aqueous oxidation of the Si-Si bond of SiF-Si across the dimer of a nine-atom cage cut from Si(100) and capped with H (a cluster model of silicon) by HO2⁻, 3 further explicit waters, etchant at 1 mol/L, multistep oxidation; LC-ωPBE-D3(BJ)/SMD//B3LYP-D4 (remark: this method missed its lab check; the change with temperature is unreliable); log10 of the Eyring rate per bond in s⁻¹ (80 °C, 1 mol/L of etchant) 2.5
the aqueous cleavage of the Ge-N bond of Ge(OH)3-NH2 (a cluster model of the oxidised surface of a nitride of Ge) by acid hydrolysis with H3O⁺, 3 further explicit waters, etchant at 1 mol/L, associative path; ωB97M-V/C-PCM//B3LYP-D4 (remark: this method missed its lab check; the change with temperature is unreliable); log10 of the Eyring rate per bond in s⁻¹ (80 °C, 1 mol/L of etchant) 5.7; log10 of the Eyring rate per bond in s⁻¹ (160 °C, 1 mol/L of etchant) 6.9
Si-N bond-breaking step in wet etching of SiCN (modeled by the Si(OH)3-NHCH3 cluster) by liquid water, 3 further explicit waters, in pure water, associative path; LC-ωPBE-D3(BJ)/SMD//B3LYP-D4 (remark: this method missed its lab check; the change with temperature is unreliable; ωB97M-V's Si-N barriers are far below those from measured etch rates); log10 of the Eyring rate per bond in s⁻¹ (80 °C, in pure water) 4.0; log10 of the Eyring rate per bond in s⁻¹ (160 °C, in pure water) 3.9
the aqueous cleavage of the Si-H bond of SiH2(SiH3)-H (a cluster model of silicon) by OH⁻, 3 further explicit waters, etchant at 1 mol/L, associative path; DLPNO-CCSD(T)/CBS//B3LYP-D4 plus ωB97M-V/SMD solvation (remark: this method missed its lab check; the change with temperature is unreliable); log10 of the Eyring rate per bond in s⁻¹ (80 °C, 1 mol/L of etchant) 0.5
the aqueous cleavage of the Si-Si bond of SiH(SiH3)2-SiH3 (a cluster model of silicon) by water (helped by NH3), 3 further explicit waters, etchant at 1 mol/L, associative path; ωB97M-V/C-PCM//B3LYP-D4 (remark: this method missed its lab check; the change with temperature is unreliable); log10 of the Eyring rate per bond in s⁻¹ (80 °C, 1 mol/L of etchant) -4.3
attack of HF2⁻, accompanied by NH4⁺, that cleaves the Si–Ge bond of Si(GeH3)(OH)2-GeH3 (a molecular model of SiGe) in water, 3 further explicit waters, etchant at 1 mol/L, its parts already together, associative path; PBE0-D3(BJ)/SMD//B3LYP-D4 (remark: this method missed its lab check; the change with temperature is unreliable; ωB97M-V's barriers for Ge and SiGe are far above those from measured etch rates); log10 of the Eyring rate per bond in s⁻¹ (80 °C, 1 mol/L of preassociated etchant) 4.5
HCl attack on a GaCl2(H2O)-AsH2 cluster representing GaAs with Ga–As bond rupture in aqueous medium, 3 further explicit waters, etchant at 1 mol/L, its parts already together, a path on which the metal first binds the new group; LC-ωPBE-D3(BJ)/SMD//B3LYP-D4 (remark: this method missed its lab check; the change with temperature is unreliable; the metal has fewer neighbors than in many solids, so may react far more easily than its film; the metal may hold too few waters; ωB97M-V's barriers on metals are below measured ones); log10 of the Eyring rate per bond in s⁻¹ (80 °C, 1 mol/L of preassociated etchant) 4.5
the aqueous cleavage of the Hf-N bond of Hf(OH)3-NH2 (a cluster model of the oxidised surface of a nitride of Hf) by HF with H3O⁺, 3 further explicit waters, etchant at 1 mol/L, its parts already together, a path on which the metal first binds the new group; LC-ωPBE-D3(BJ)/SMD//B3LYP-D4 (remark: this method missed its lab check; the change with temperature is unreliable; the metal has fewer neighbors than in many solids, so may react far more easily than its film; the metal may hold too few waters; ωB97M-V's barriers on metals are below measured ones); log10 of the Eyring rate per bond in s⁻¹ (80 °C, 1 mol/L of preassociated etchant) 4.3
the aqueous cleavage of the Si-C bond of Si(CH2SiH3)2F-CH2SiH3 (a cluster model of SiC or SiCO) by HF2⁻, 3 further explicit waters, etchant at 1 mol/L, direct path with no adduct; ωB97M-V/C-PCM//B3LYP-D4 (remark: this method missed its lab check; the change with temperature is unreliable; B3LYP-D4 and ωB97M-V disagree, so the saddle may be misplaced); log10 of the Eyring rate per bond in s⁻¹ (80 °C, 1 mol/L of etchant) -13.1
Si–N bond-breaking reaction between NH3 and SiF3-NHSiH3 (silicon nitride in the cluster approximation) under aqueous conditions, 3 further explicit waters, etchant at 1 mol/L, associative path; ωB97M-V/C-PCM//B3LYP-D4 (remark: this method missed its lab check; the change with temperature is unreliable; ωB97M-V's Si-N barriers are far below those from measured etch rates); log10 of the Eyring rate per bond in s⁻¹ (80 °C, 1 mol/L of etchant) 4.0
rupture of the Si–N linkage upon OH⁻ attack on Si(NH2)(OH)2–NHSiH3 (a molecular model of silicon nitride) in aqueous media, 3 further explicit waters, etchant at 1 mol/L, associative path; ωB97M-V/C-PCM//B3LYP-D4 (remark: this method missed its lab check; the change with temperature is unreliable; probably overstates the barrier, as another protonated group would leave first; ωB97M-V's Si-N barriers are far below those from measured etch rates); log10 of the Eyring rate per bond in s⁻¹ (80 °C, 1 mol/L of etchant) 3.6
wet-chemical Si-Ge bond oxidation in native-oxide-capped SiGe (cluster model Si(OSiH3)2(GeH3)-GeH3) by aqueous HO2⁻, 3 further explicit waters, etchant at 1 mol/L, multistep oxidation; PBE0-D3(BJ)/SMD//B3LYP-D4 (remark: this method missed its lab check; the change with temperature is unreliable; rough, as its top isn't a saddle; ωB97M-V's barriers for Ge and SiGe are far above those from measured etch rates); log10 of the Eyring rate per bond in s⁻¹ (80 °C, 1 mol/L of etchant) 5.9
rupture of the Si–N linkage upon OH⁻ attack on SiF3–NHSiH3 (a molecular model of silicon nitride) in aqueous media, 3 further explicit waters, etchant at 1 mol/L, associative path; LC-ωPBE-D3(BJ)/SMD//B3LYP-D4 (remark: this method missed its lab check; the change with temperature is unreliable; ωB97M-V's Si-N barriers are far below those from measured etch rates); log10 of the Eyring rate per bond in s⁻¹ (80 °C, 1 mol/L of etchant) 4.2
Si-O bond-breaking step in wet etching of SiO2 (modeled by the SiF3-OSi(OH)3 cluster) by liquid water, 3 further explicit waters, in pure water, associative path; LC-ωPBE-D3(BJ)/SMD//B3LYP-D4 (remark: this method missed its lab check; the change with temperature is unreliable); log10 of the Eyring rate per bond in s⁻¹ (80 °C, in pure water) 6.9; log10 of the Eyring rate per bond in s⁻¹ (160 °C, in pure water) 6.3
aqueous cleavage of the Ge-Ge bond of GeH3-GeH3 (a cluster model of germanium) by OH⁻, 3 further explicit waters, etchant at 1 mol/L, direct path with no adduct; r2SCAN-D4/SMD//B3LYP-D4 (remark: this method missed its lab check; the change with temperature is unreliable; ωB97M-V's barriers for Ge and SiGe are far above those from measured etch rates); log10 of the Eyring rate per bond in s⁻¹ (80 °C, 1 mol/L of etchant) -2.2
HF attack on a Sc(OH)2(H2O)-NHSc(OH)2(H2O) cluster representing ScN with Sc–N bond rupture in aqueous medium, 3 further explicit waters, etchant at 1 mol/L, a path on which the metal first binds the new group; ωB97M-V/C-PCM//B3LYP-D4 (remark: this method missed its lab check; the change with temperature is unreliable; the metal has fewer neighbors than in many solids, so may react far more easily than its film; the metal may hold too few waters; ωB97M-V's barriers on metals are below measured ones; forms with a further bridge, which can be much lower, were left out); log10 of the Eyring rate per bond in s⁻¹ (80 °C, 1 mol/L of etchant) 0.1